First-principles data

PET-OMAD-S (machine-learned potential) run on Sn₂SeS₃ (No. 166) finished: mixing energy relative to SnS₂ and SnSe₂ in the Fd3̄m structure = 3.485 meV atom⁻¹
DFT-PBEsol run on Ag2CuSn (Pmn21) finished: formation energy per atom = 0.00 eV atom⁻¹
DFT (LDA) run on SnGeSi (P3m1), Tl substituting for Sn (next to 4 Ge), 1 in 8 (remark: doubtful: it includes the strain energy of another functional's geometry) finished: substitutional energy = 0.70 eV
DFT-PBEsol run on vacancy-ordered double perovskite rubidium hexaiodoplatinate, neutral iodine-site vacancy, relative to the pure elements, supercell of 36 atoms (remark: doubtful) finished: defect formation energy = 1.10 eV
DFT (LDA) run on Sn₂CGe(112̄0) (No. 160), t_film = 3.9 Å finished: average nearest-neighbor distance ⟨dNN⟩ = 2.190 Å, distance between the top and bottom atomic planes of the slab = 3.217 Å, shortest interatomic distance d_min = 2.040 Å
DFT-PBEsol run on ruthenium iridium silicide (RuIrSi₄) (No. 166) finished: D(E) averaged from about 0.2 eV below to about 0.2 eV above EF = 0.404 states/eV per atom
DFT-r2SCAN run on GeCrTe₃ (No. 148), two-dimensional crystal, 2 layers thick finished: E_vac − E_CBM = 4.56 eV
Stillinger-Weber (force field) run on Cd₂SSe(112̄0) (No. 160), t_film = 8.4 Å finished: surface formation energy = 0.84 J m-2
DFT-PBEsol run on cadmium tetraphosphide(010) (No. 14), t_film = 5.1 Å (remark: doubtful: the cells may differ in a second way, such as a distortion that only some of them made, so their differences needn't come from the stated change) finished: surface formation energy = 0.94 J m-2
AM05 run on tantalum niobium nitride (TaNbN₂) (No. 7) finished: mixing energy relative to NbN and TaN in the I41md structure = -3.215 meV atom⁻¹
DFT-PBEsol run on GeSiO4 (I41md) finished: formation energy per atom = -2.22 eV atom⁻¹
DFT-PBE run on barium hydride chloride(100) (No. 129), t_film = 6.6 Å finished: ionisation energy = 4.58 eV
DFT-PBE run on tungsten molybdenum germanide (W₂MoGe₆) (No. 21) finished: formation energy per atom = 0.13 eV atom⁻¹
DFT (LDA) run on Al₂B₃N₅ (No. 160), neutral aluminum-site vacancy (site 1 of 2), relative to the pure elements, supercell of 40 atoms (remark: doubtful: it includes the strain energy of another functional's geometry) finished: defect formation energy = 7.64 eV
PBE0@PBE run on Li4AlTaO6 (Amm2) finished: computed energy band gap = 5.82 eV
DFT-PBE run on D022 niobium trialuminide, germanium substituting for aluminum (site 2 of 2), 1 in every 27 substituted finished: D(E) averaged from about 0.4 eV below to about 0.4 eV above EF = 0.159 states/eV per atom